Compound  System  Method  Remark  Minimum energy thermochemically required for the reaction at 0 K [eV]
reaction CH2SH(g) + e⁻ → CH2(g) + SH⁻(g)  parent molecule: sulfanylmethyl radical  ωB97M-V//ωB97X-D3(BJ)  not checked against measurements  1.60
the gas-phase dissociative electron attachment e⁻ + Rh(OH) → Rh⁻ + OH  -  ωB97M-V//ωB97X-D3(BJ)  not checked against measurements; an atom's spin-orbit lowering may be too small  2.21
TaO(NH2)2⁻ formation through loss of neutral NH2 in DEA to gaseous TaO(NH2)3  -  PBE0-D3(BJ)//ωB97X-D3(BJ)  not checked against measurements  3.70
the gas-phase dissociative electron attachment e⁻ + PO2H → P(O)H⁻ + O  -  r2SCAN-D4//ωB97X-D3(BJ)  not checked against measurements  4.72
electron-induced heterolysis ZrCl(NH2) → ZrCl⁺ + NH2⁻ in the gas phase  -  CCSD(T)//ωB97X-D3(BJ)  not checked against measurements; a ground state's spin is unsure  10.34
gas-phase dissociative ionization e⁻ + nOctSH → CH3CH2CH2CH2CH2CH2CH2CH2S⁺ (rearranged) + H + 2 e⁻  parent molecule: 1-octanethiol  CCSD(T)//ωB97X-D3(BJ)  not checked against measurements  10.26
the gas-phase dissociative electron attachment e⁻ + MoCp2 → MoCp + Cp⁻  -  r2SCAN-D4//ωB97X-D3(BJ)  not checked against measurements  3.45
the gas-phase dissociative ionization e⁻ + TMDSO → (CH3)2SiHOSiH(CH2)CH3 + H⁺ + 2 e⁻  parent molecule: 1,1,3,3-tetramethyldisiloxane  B2GP-PLYP-D3(BJ)//ωB97X-D3(BJ)  not checked against measurements  17.80
TaI2 + O⁺ + 2e⁻ channel in the electron ionization of gas-phase TaOI2  -  CCSD(T)//ωB97X-D3(BJ)  not checked against measurements; a large triples correction; a ground state's spin is unsure  21.71
gas-phase ion-pair formation e⁻ + AsMe → As⁻ + CH3⁺ + e⁻  -  PBE0-D3(BJ)//ωB97X-D3(BJ)  not checked against measurements  11.62
electron-impact ion-pair formation from gas-phase WHCl2 giving WCl2⁺ and H⁻  -  ωB97M-V//ωB97X-D3(BJ)  not checked against measurements  10.28
gas-phase DEA reaction AsOI2 + e⁻ → AsOI⁻ + I  -  ωB97M-V//ωB97X-D3(BJ)  not checked against measurements  -1.68